Calculated properties

We ran RPBE//rev-vdW-DF2 on the reaction CH2CH* → CH2C* + H* on Si-terminated ZrSi2(021) (axes c < a < b) (remark: not checked against measurements) and found that its ΔE_rxn (species adsorbed separately) is 0.43 eV.
When the gas-phase dissociation EtNH2 → NHEt + H (parent molecule: ethylamine) is calculated with B2GP-PLYP-D3(BJ)//ωB97X-D3(BJ) (remark: not checked against measurements), the bond strength (BDE, 0 K) is 4.12 eV.
When a free-standing (112) slab of tetragonal (P42/nmc) ZrO₂ with 8 cation layers (Miller indices based on a 3.6 × 3.6 × 5.2 Å unit cell, replacement of 3 O with 2 N, 1 such per 37 Å² cell on each surface) is calculated with PBEsol on r2SCAN+rVV10 geometries (remark: not checked against measurements; it may have no barrier to the lower form; only metastable), the E_surf (mean of both faces, relative to the crystal and free NH3 and H2O at 0 K) is 3.25 J m⁻², the total energy referenced to the monoclinic (P21/c) bulk crystal and isolated NH₃ and H₂O at T = 0 K is 1015.1 meV per cation, the reaction energy per 3 O replaced by 2 N in the bare film, consuming NH₃ and releasing H₂O (negative if favorable) is 3.821 eV and the abs(E_vac(top face) − E_vac(bottom face)) is 0.15 eV.
When P42/nmc-phase HfO₂ whose cation sites are 3.12% Nb and whose anion sites are 1.56% N (zero pressure, one Hf₃₁NbO₆₃N SQS) is calculated with r2SCAN (remark: not checked against measurements; the tetragonal cell is distorted, and is tetragonal only on average), the shortest pseudocubic lattice parameter is 5.066 Å, the middle pseudocubic lattice parameter is 5.087 Å and the largest pseudocubic lattice parameter is 5.214 Å.
We ran r2SCAN with HSE06 band edges on Fe replacing In (Fe_In) in wurtzite indium nitride (space group P6₃mc, No. 186) (μ_Fe = -0.05 eV and μ_In = 0 eV, referenced to the elements) (remark: an unsure finite-size correction; not checked against measurements) and found that its E_f(q = +3, E_F = E_VBM) is -0.12 eV, its E_f(q = +2, E_F = E_VBM) is -0.03 eV, its E_f(q = +1, E_F = E_VBM) is 0.16 eV, its E_f(q = 0, E_F = E_VBM) is 0.59 eV and its midgap formation energy is 0.50 eV.
When C replacing As (C_As) in cubic boron arsenide (space group F4̄3m, No. 216) ([defect] = 1×10²⁰ cm⁻³, q = -1, ignoring scattering from mobile carriers) is calculated with HSE06 (partly with r2SCAN force constants) + T-matrix and Boltzmann transport (remark: the same calculation in r2SCAN missed its lab check on dopants that give free carriers; from a small supercell, whose images affect the defect strongly), the average phonon-defect scattering rate at 1.5 THz due to force-constant changes only is 0.011 ns⁻¹, the average phonon-defect scattering rate at 2 THz due to force-constant changes only is 0.047 ns⁻¹, the average phonon-defect scattering rate at 3 THz due to force-constant changes only is 0.49 ns⁻¹, the average phonon-defect scattering rate at 4 THz due to force-constant changes only is 3.0 ns⁻¹, the average phonon-defect scattering rate at 6 THz due to force-constant changes only is 21 ns⁻¹ and the average phonon-defect scattering rate at 8 THz due to force-constant changes only is 34 ns⁻¹.
When a Ga atom (bonded to 3 N at 1.97 to 2.12 Å and 1 Ga at 2.63 Å; 1.8 Å from the defect's centre; 6.2 Å into the GaN from the interface at the Ga face (0001) of GaN) at an N vacancy (charge -1; 5.9 Å into the GaN from the interface at the N face (000-1) of GaN) in a stack of slab of GaN with SiO₂-covered polar faces is calculated with PBEsol ΔSCF on HSE06 geometries (remark: atoms' shifts narrowly missed their lab check; one small model of the interface), the E_B(Ga 2p) − ⟨E_B⟩(Ga 2p inside defect-free GaN) is -0.69 eV, the initial-state contribution to the Ga 2p core-level shift relative to the mean line position inside defect-free GaN is -0.21 eV and the Ga 2p core-level shift due to final-state screening, measured from the interior average of the GaN with the defect absent is -0.48 eV.
When V_O near the interfaces of a HfO₂/SiO₂ bilayer on Si(001) (0.3 Å into the Si from interface 1, the upper (001) face of Si against SiO2, total charge 0, reaction: Si-Si + H2 → Si-H + H-Si) is calculated with RPBE (remark: one path at one site in one model; not checked against measurements), the forward barrier height is 2.40 eV, the E_TS − E_FS is 1.37 eV and the ΔE = E_final − E_initial is 1.03 eV.
We ran HSE06 on r2SCAN geometries on the intrinsic stacking fault on (111) in silicon (space group Fd3̄m, No. 227) (periodic images 44 Å apart) and found that its calculated bandgap of the fault-free crystal is 1.139 eV.
We ran r2SCAN on HSE06 geometries on W on In's site next to a vacancy of Ga in InGaZnO4 (space group P2/m) (Ga and Zn ordered in rows, charge +2, spin 1, on the In site with 6 O at a mean 2.19 Å, about C1 symmetry, nucleus: Ga with 5 O at 1.82 to 2.16 Å, 2.16 Å from the atom with the most spin) and found that its ⁶⁹Ga quadrupole coupling constant is -14.4 MHz and its site spin magnetisation (Voronoi-cell integration) is -0.007 electrons.
When gaseous SiMe(OH)2 (name: dihydroxo(methyl)silicon) is calculated with ωB97X-D3(BJ), the Si–C separation is 1.871 Å, the shortest centre–ligand Si–O bond distance is 1.651 Å, the largest Si–O separation between centre and ligand is 1.662 Å, the min ∠C-Si-O is 105 °, the widest C–Si–O angle is 112 ° and the bond angle ∠(O–Si–O) is 107 °.
When monoclinic (P21/c) Hf0.5Zr0.5O2 with La on 12.5% of the cation sites and W on 6.25% of the cation sites (stress-free, one quasi-random Hf13Zr13La4W2O64 cell) is calculated with r2SCAN+rVV10 (remark: the monoclinic phase is strongly distorted; linear only in small fields), the average low-frequency dielectric constant at constant strain is 32.9, the smallest principal static relative permittivity, strain-clamped is 19.0, the intermediate principal value of the clamped static dielectric tensor is 29.5 and the largest principal static relative permittivity ε^S is 50.3.
We ran PBE0-D3(BJ)/SMD//B3LYP-D4 with 12 explicit outer waters on the aqueous half-reaction [Fe(C2H9N2)(OH)(H2O)4]³⁺ + e⁻ ⇌ [Fe(C2H8N2)(H2O)4]²⁺ + H2O (ligand, in any protonation state: ethylenediamine) (remark: the method's mean absolute error on like measurements is 0.19 V) and found that its standard-state reduction potential referenced to SHE is 0.85 V.
We ran PBEsol on interstitial N (Nᵢ) in corundum (alumina) (lowest-energy structure on the migration pathway) (remark: depends on the cell's size; not checked against measurements) and found that its charge-state +3 relaxation volume, Fermi level pinned to the valence band edge is 11.0 Å3 and its relaxation volume in charge state +3 with the Fermi level at the conduction band minimum is 35.6 Å3.
We ran r2SCAN + SOC + Boltzmann transport on Li₂AuIn (space group F4̄3m, No. 216) (remark: the same calculation in r2SCAN missed its lab check) and found that its ρ_ph(295 K) is 9.39 μΩ cm, its ρ_ph(373 K) is 12.1 μΩ cm and its ρ_ph(673 K) is 22.3 μΩ cm.
When the gas-phase ion-pair formation e⁻ + HfCl2(OMe)2 → HfCl(OMe)2⁺ + Cl⁻ + e⁻ is calculated with B2GP-PLYP-D3(BJ)//ωB97X-D3(BJ) (remark: not checked against measurements), the thermochemical threshold E_th(0 K) is 8.31 eV.
We ran rev-vdW-DF2 on Zr₂Al₃ (space group Fdd2, No. 43) and found that its Δ_fH at T = 298 K within the harmonic approximation is -0.522 eV atom⁻¹.
We ran rev-vdW-DF2 on the decomposition of adsorbed CH₃C to adsorbed CH₃ and adsorbed atomic carbon over the Ni-terminated (100) surface of δ-Ni₂Si (lattice constants b < a < c) (remark: not checked against measurements) and found that its ΔE_rxn (species adsorbed separately) is 0.74 eV.
We ran r2SCAN+rVV10//rev-vdW-DF2 on the reaction Ru(Me-amd)* → Ru* + Me-amd* on Ru(0001) (Me-amd: N,N'-dimethylacetamidinate) (remark: the same calculation in rev-vdW-DF2 missed its lab check) and found that its energy barrier for the surface reaction from the adsorbed initial state is 0.27 eV.
When monoclinic P21/c ZrO₂ with 6.25% cation-site La doping and 1.56% of O sites vacant for charge compensation (epitaxially strained to the (001) plane of the polar phase at +3% biaxial strain, in its own lowest-energy orientation, single Zr₃₀La₂O₆₃ SQS) is calculated with LDA (remark: not checked against measurements), the average low-frequency dielectric constant at constant strain is 20.6, the ε_zz(0) at fixed strain, z along the film normal, long and twofold axes perpendicular to z is 22.9, the average high-frequency dielectric constant ε_∞ is 5.23, the smallest principal static relative permittivity, strain-clamped is 17.6, the intermediate principal value of the clamped static dielectric tensor is 21.2 and the largest principal static relative permittivity ε^S is 23.0.
We ran DD-PBE0 on self-localized holes in the peroxide configuration (q = +2) in an amorphous Ga-Zn-O network with 2 Ga to every 1 Zn (on atoms within a few Å of an O site at the VBM, initial O–Zn bond lengths 1.81, 1.84 and 1.91 Å) (remark: a learned potential made the glass; not checked against measurements, and a related check on crystals missed; one site in one model) and found that its trap depth E_c − E_t (+2/0) is 2.81 eV and its trap level E_t − E_v (+2/0) is 1.27 eV.
We ran rev-vdW-DF2 on r2SCAN+rVV10 geometries on the reaction Si-H + NH3 → Si-NH2 + H2 of one molecule with one Si-H bond in a-SiN:H ([H] = 20 at.%, cell composition Si₄₄N₆₂H₂₆) (attack at Si with bonds of 1.48 Å to H and 1.72, 1.73 and 1.75 Å to N, leaving H attached to 1 Si, at one 1.48 Å bond selected for a low-energy TS) (remark: barely checked against measurements; the glass is a bond-switching model; probably about 0.2 eV too low, to judge by coupled cluster on molecules; the highest of 2 saddles) and found that its saddle-point energy (isolated molecule + pristine glass taken as zero) is 0.88 eV and its activation energy relative to the molecule's lowest-energy state next to the bond is 0.64 eV.
We ran HSE06 on Mo_W–H_ad complex in free-standing monolayer 2H-WS₂ (remark: a lower bound, as the guest's own compounds aren't counted; not checked against measurements) and found that its E_form (neutral, W-rich, Mo ref. bcc Mo, H ref. H₂ gas) is 1.48 eV and its E_form (neutral, S-rich, Mo ref. bcc Mo, H ref. H₂ gas) is -1.26 eV.
We ran RPBE on the Σ15 (5-12)[11-2] symmetric tilt grain boundary in fcc Rh (remark: not checked against measurements) and found that its separation energy is 3.12 J m⁻².